{"formula": "bare monoclinic HfO2(-111)", "case": "surface O atom (bonded to 3 Hf, and to Sn of the adsorbate; 0.5 Å below the adsorbate-free surface's top heavy atom) beside the adsorbed product of the step Sn(NMe2)4 → Sn(NMe2)3* + NMe2*, coverage 0.76 per nm²", "xc": "r²SCAN on r²SCAN+rVV10 geometries", "remark": "the product may have lower forms", "Bader charge of O (ground state) [e]": -1.37, "Bader charge of O (with the core hole, counting its charge) [e]": -0.84}
{"formula": "alpha-Al2O3", "sg": "R-3c", "case": "C on O's site, charge +4", "xc": "r2SCAN meta-GGA", "remark": "metastable, as the same atoms form a lower defect", "Bader charge of O (one atom 1.7 Å from the defect's centre) [e]": -1.42, "Bader charge of O (one atom 1.9 Å from the defect's centre) [e]": -1.42, "Bader charge of Al (one atom 2.0 Å from the defect's centre) [e]": 2.48, "Bader charge of Al (one atom 2.1 Å from the defect's centre) [e]": 2.49, "Bader charge of Al (one atom 2.2 Å from the defect's centre) [e]": 2.49, "Bader charge of O (one atom 2.3 Å from the defect's centre) [e]": -1.62}
{"formula": "hydroxylated α-cristobalite SiO2(101) (single silanols, 4.9 OH/nm²)", "case": "O atom (in C10H24N3O3W; bonded to H and O; accepting 2 H bonds from O, donating an H bond to O) of the adsorbed product of the step O-W(NtBu)2(NMe2)* + O3 → O-W(NtBu)2(NMeCH2-OOOH)* (earlier: W(NtBu)2(NMe2)2 binds at O-H and loses NMe2 as HNMe2), coverage 0.61 × 10¹⁴ cm⁻²", "xc": "r²SCAN on r²SCAN+rVV10 geometries", "remark": "the product may have lower forms; less sure, as electrons probably drifted into a level that the hole pulls down", "Bader charge of O (with the core hole, counting its charge) [e]": -0.45, "adsorbate's gain of Bader electrons with the core hole (which overstates the charge transfer)": 0.14}
{"formula": "hydroxyl-terminated beta-Ga2O3 (010) surface carrying 5.8 OH/nm² at terminal sites and 5.8 OH/nm² at bridging sites", "case": "O atom (in HO2; bonded to H and O) of the adsorbed product of the step OH* + H2O2 → OOH* + H2O, coverage 0.73 × 10¹⁴ cm⁻²", "xc": "r²SCAN on r²SCAN+rVV10 geometries", "remark": "the product may have lower forms", "Bader charge of O (ground state) [e]": -0.67}
{"formula": "bare wurtzite ZnO(10-10)", "case": "surface O atom (bonded to 4 Zn; 0.2 Å below the adsorbate-free surface's top heavy atom; one of 2 alike) beside reacted MoO2Cl2 (split into ClMoO2 (on O and Zn) and Cl (on Zn)), coverage 0.75 per nm²", "xc": "r²SCAN on r²SCAN+rVV10 geometries", "remark": "other products may be lower", "Bader charge of O (ground state) [e]": -1.27, "Bader charge of O (with the core hole, counting its charge) [e]": -0.80, "range of the initial-state O 1s shifts over the like atoms (highest less lowest) [eV]": 0.12}
{"formula": "baddeleyite (zirconia)", "case": "(Al(Zr) + Ge(Zr)) complex, defect charge of -3", "xc": "r2SCAN meta-GGA", "Bader charge of O (one atom 0.8 Å from the defect's centre) [e]": -1.42, "Bader charge of O (one atom 2.1 Å from the defect's centre) [e]": -1.39, "Bader charge of O (one atom 2.4 Å from the defect's centre) [e]": -1.41, "Bader charge of O (one atom 2.8 Å from the defect's centre) [e]": -1.31, "Bader charge of Zr (one atom 2.8 Å from the defect's centre) [e]": 2.63, "Bader charge of O (one atom 3.0 Å from the defect's centre, the lower in value of 2 sorts there) [e]": -1.44}
{"formula": "hydroxylated (001) surface of anatase TiO2 with 4.7 terminal OH groups per nm²", "case": "surface O atom (bonded to H and Ti, and to Ti of the adsorbate; donating an H bond to O; 0.1 Å above the adsorbate-free surface's top heavy atom) beside the adsorbed product of the step O-TiI3* + H2O → O-TiI2(OH)* + HI (earlier: TiI4 binds at O-H and loses I as HI), coverage 0.78 × 10¹⁴ cm⁻²", "xc": "r²SCAN on r²SCAN+rVV10 geometries", "remark": "the real surface's full reconstruction is left out; the product may have lower forms", "Bader charge of O (ground state) [e]": -1.26, "Bader charge of O (with the core hole, counting its charge) [e]": -0.85}
{"formula": "α-quartz germanium dioxide", "case": "(Hf(Ge) + V(Ge)) complex, charge 0, atom: O with 2 O at 1.41 to 1.50 Å and 1 Hf at 2.74 Å, part of the defect", "xc": "r2SCAN meta-GGA", "Bader charge of O (ground state) [e]": -0.10, "change in the Bader charge of O (from the perfect crystal) [e]": 1.16}
{"formula": "HfSiO4", "sg": "I41/amd", "case": "P on Si's site next to a vacancy of Hf, charge -1", "xc": "r2SCAN meta-GGA", "Bader charge of O (mean over 2 atoms 2.9 Å from the defect's centre, the higher in value of 2 sorts there) [e]": -1.42, "Bader charge of Si (one atom 2.9 Å from the defect's centre) [e]": 3.18, "Bader charge of O (one atom 3.0 Å from the defect's centre) [e]": -1.44, "Bader charge of O (one atom 3.2 Å from the defect's centre) [e]": -0.78, "Bader charge of Hf (one atom 3.7 Å from the defect's centre) [e]": 2.72, "Bader charge of Si (one atom 4.0 Å from the defect's centre) [e]": 3.19}